{"compound": "Mg on Ga's site near the interface of amorphous Al2O3 on amorphous InGaZnO4", "system": "2.3 Å into the amorphous InGaZnO4 from interface 1", "method": "HSE", "remark": "one site in one model; shallow levels aren't counted; includes a wider rearrangement of the stack", "stable charge with the Fermi level at the VBM of amorphous InGaZnO4 [e]": 1, "stable charge with the Fermi level at the CBM of amorphous InGaZnO4 [e]": -1}
{"compound": "V_O defect in the interface region of a-SiO2 on a-InGaZnO4, interface model 2", "system": "5.7 Å from interface 2 in a-SiO2, coordinated by 2 Si", "method": "HISS", "remark": "one site in one model; shallow levels aren't counted", "stable charge with the Fermi level at the VBM of amorphous InGaZnO4 [e]": 2, "stable charge with the Fermi level at the CBM of amorphous InGaZnO4 [e]": 0.00}